r²SCAN+rVV10 gives Zn2Sn2SbAs3 (C2) an enthalpy of formation of -0.2 eV/atom. r²SCAN gives rhombohedral CoAl3O6 (R3) an energy of the first peak relative to the first inflection point of 0.4 eV. Boltzmann equation in the hybrid HSE06 predicts that rhombohedral Al6Ge5 (R-3c) has a relative coherence contribution to the lattice thermal conductivity at 300 K (BTE, HSE06) of 4.33 %, a ratio of maximum to minimum directional lattice thermal conductivity at 300 K from the Boltzmann transport equation with HSE06 of 1.16, a lattice thermal conductivity along the least conductive direction at 300 K (BTE, HSE06) of 6.07 W m-1 K-1, a mean relative phonon linewidth at 300 K (HSE06) of 2.0 % and a Tr(κph)/3 at 300 K at the HSE06 level of 6.39 W m-1 K-1. r²SCAN0 predicts that tetragonal Rb3YF6 (I4/mmm) has a high-frequency dielectric constant of 1.81, a lowest optical phonon frequency at Γ of -114 1/cm and a highest Γ-point phonon frequency including LO–TO splitting of 502 1/cm. r²SCAN+rVV10 gives CaB2C6 (Fmm2) a max. principal κL (300 K, BTE, r2SCAN) of 79.88 W m-1 K-1 and a gain in phonon thermal conductivity at 300 K on removing isotope scattering (r2SCAN with a dispersion correction) of 12.49 %. Boltzmann equation in r²SCAN predicts that monoclinic TlTa3O9 (P21/m) has a r2SCAN BTE coherent share of κ_lat at 300 K of 27.98 %, a lattice thermal conductivity anisotropy ratio κ_max/κ_min at 300 K (BTE, r2SCAN) of 2.18, a lattice thermal conductivity along the least conductive direction at 300 K (r2SCAN) of 1.75 W m-1 K-1, a mean phonon Γ/ω at 300 K (r2SCAN BTE) of 3.72 % and an average κL at 300 K (BTE, r2SCAN) of 2.62 W m-1 K-1. r²SCAN+rVV10 predicts that CaHfPt (P4/nmm) has a magnetization M of 0.0 μB/atom. r²SCAN gives the (211) cubic LiMgP surface (P-43m) a surface energy of 1.0 J/m2. Boltzmann equation in r²SCAN predicts that tetragonal ordered Mg0.5Zn0.5S (P-4m2) has a r2SCAN BTE coherent share of κ_lat at 300 K of 0.53 %, a lattice thermal conductivity anisotropy ratio κ_max/κ_min at 300 K (BTE, r2SCAN) of 1.26, a κ_lat along the lowest-conductivity axis (T = 300 K, BTE, r²SCAN) of 15.03 W m-1 K-1, a mean fractional phonon linewidth ⟨Γ/ω⟩ at T = 300 K from r²SCAN of 1.0 % and an average κL at 300 K (BTE, r2SCAN) of 17.61 W m-1 K-1. r²SCAN+rVV10, harmonic predicts that rhombohedral In3Te4 (R-3m) has a min. cell-doubling phonon freq. (r2SCAN, imaginary as negative) of 11 1/cm, a largest vibrational wavenumber at the Brillouin-zone centre (r2SCAN, LO shift omitted) of 158 1/cm, a frequency of the lowest-lying optic mode at the Brillouin-zone centre (r²SCAN, imaginary taken as negative) of 21 1/cm, a ⟨ωph⟩ (r2SCAN) of 93 1/cm, a phonon zero-point energy computed with the r2SCAN functional of 17.2 meV atom⁻¹ and a ratio of the frequencies just above and just below the lowest phonon gap in r2SCAN (1 for a gapless spectrum) of 1. r²SCAN gives Cu2NiO3 (Pmmn) an enthalpy of formation of -0.9 eV/atom. r²SCAN+rVV10 predicts that NaSi (C2/c) has a modulus of elasticity in shear of 13 GPa and a Young's modulus of 32 GPa.